crystal, symmetry, system, method, remark, result
TiCo2Al2, I4/mmm, "neutral Al vacancy, 25-atom cell", r2SCAN, -, DOS near EF (about ±0.4 eV) 0.765 states/eV per atom; spin polarisation near the Fermi level -41.91 %; largest local magnetic moment (spin contribution) 1.820 μ_B
Co6MoTi, #25, -, r2SCAN, doubtful, DOS near EF (about ±0.4 eV) 0.829 states/eV per atom; spin polarisation near the Fermi level -42.20 %; largest local magnetic moment (spin contribution) 1.592 μ_B
YbH2O2Cl, #11, -, PBEsol, -, DOS near EF (about ±0.4 eV) 2.614 states/eV per atom
PtTaGe, #62, -, LAK, -, DOS near EF (about ±0.4 eV) 0.464 states/eV per atom
InBPAs, #25, "neutral vacancy on the indium sublattice, 32-atom supercell", HSE12s, -, DOS near EF (about ±0.4 eV) 0.130 states/eV per atom
Pd8Pt4Ba, #12, "neutral vacancy on the palladium sublattice (10-fold site), 26-atom supercell", LDA, -, DOS near EF (about ±0.4 eV) 1.282 states/eV per atom
TiAg2Al9, P4/mmm, "Au substituting for Ag, 1 in 8", optB88-vdW, -, DOS near EF (about ±0.4 eV) 0.408 states/eV per atom
Hf3CP, #63, "boron-for-carbon substitution, substitution level 1/6", r2SCAN, -, DOS near EF (about ±0.4 eV) 0.370 states/eV per atom
LiYMo3O8, P3m1, -, PBEsol, -, DOS near EF (about ±0.4 eV) 0.008 states/eV per atom
Fe6IrGa, R-3m, -, r2SCAN, -, DOS near EF (about ±0.4 eV) 0.507 states/eV per atom; spin polarisation near the Fermi level -26.05 %; largest local magnetic moment (spin contribution) 2.874 μ_B
Al12RhIr3, #44, -, LDA, -, DOS near EF (about ±0.4 eV) 0.227 states/eV per atom
SnGaZr4N2, #187, "neutral vacancy on the nitrogen sublattice, 32-atom supercell", HSE06, -, DOS near EF (about ±0.4 eV) 0.398 states/eV per atom